TiMo₃N₄ (space group P6₃/mmc) was studied in WC (remark: doubtful: it includes the strain energy of another functional's geometry), where its formation energy per atom equals -0.90 eV/atom.

Within r2SCAN, the AuAlS₂ (010) surface (space group P2/c) (film thickness 7.1 Å) is found to have an ionization energy of 5.50 eV.